Task: estimate the TM result for Nb2AgAuIn2 (#38) (remark: doubtful: it includes the strain energy of another functional's geometry).
Answer: energy of mixing from NbAuIn and NbAgIn in the P63/mmc structure 0.823 meV/atom